DFT results

formula & space group & functional & result \\
\hline
CaYAlO4 & I4mm & r2SCAN + spin-orbit coupling & valence-band spin splitting 0.00 meV; spin-orbit-induced spin splitting in the conduction band 0.00 meV \\
LaScTe$_{3}$ & Pnma & r2SCAN + spin-orbit coupling & valence-band spin splitting 0.00 meV; spin-splitting parameter α of the valence band 0.00 eV Å; spin-orbit-induced spin splitting in the conduction band 0.00 meV; conduction-band spin-splitting coefficient α 0.00 eV Å \\
Zn2IBr3 & Pmm2 & r2SCAN + spin-orbit coupling & valence-band spin splitting 0.00 meV; spin-splitting parameter α of the valence band 0.08 eV Å; spin-orbit-induced spin splitting in the conduction band 0.00 meV; conduction-band spin-splitting coefficient α 0.07 eV Å \\
PdP$_{2}$O$_{6}$ & Pmna & r2SCAN + spin-orbit coupling & valence-band spin splitting 0.00 meV; spin-splitting parameter α of the valence band 0.00 eV Å; spin-orbit-induced spin splitting in the conduction band 0.00 meV; conduction-band spin-splitting coefficient α 0.00 eV Å \\